Simulation summary

alpha-Al2O3 [#167], interstitial iron atom, M_tot = 1 μ_B at q = +3, M_tot = 0 μ_B at q = +2 | HISS (remark: the spin is unsure) | generalized coordinate change ΔQ, charge states +3/+2 1.07 amu^½ Å | largest atomic displacement between the +3 and +2 charge states 0.08 angstrom
zincblende SiC, ruthenium substituting for silicon, M_tot = 1 μ_B at q = +1, M_tot = 0 μ_B at q = 0 | HSE06 hybrid DFT | generalized coordinate change ΔQ, charge states +1/0 0.48 amu^½ Å | largest atomic displacement between the +1 and 0 charge states 0.03 angstrom